Calculated properties

We ran r²SCAN on Ti3Fe5B2 (P4/mbm) and found that its net magnetization is 0.34 μB/atom.